First-principles data

vapor-phase SiCl2 insertion into a bond of MoF6 producing Mo(SiCl2F)F5 was studied in CCSD(T)//ωB97X-D3(BJ) (remark: the same calculation in ωB97M-V missed its lab check on activation energies; its basis overbinds saddles with such heavy atoms, so the barrier is probably too low), where its ΔH‡ (298 K, singlet path, vs. separated reactants) equals 41.4 kJ mol⁻¹.